{"formula": "B1 C4 Hg1 K1 N4", "sg": "P2_1/c", "xc": "r²SCAN", "average atomic basin volume of potassium from Bader analysis [Å^3]": 21.3, "average atomic basin volume of mercury from Bader analysis [Å^3]": 26.4, "average atomic basin volume of boron from Bader analysis [Å^3]": 3.6, "average atomic basin volume of carbon from Bader analysis [Å^3]": 12.5, "average atomic basin volume of nitrogen from Bader analysis [Å^3]": 22.6}
{"formula": "Al3 Y2 Zn5", "sg": "P-4m2", "xc": "r²SCAN", "average atomic basin volume of yttrium from Bader analysis [Å^3]": 16.9, "average atomic basin volume of zinc from Bader analysis [Å^3]": 19.3, "average atomic basin volume of aluminum from Bader analysis [Å^3]": 17.6}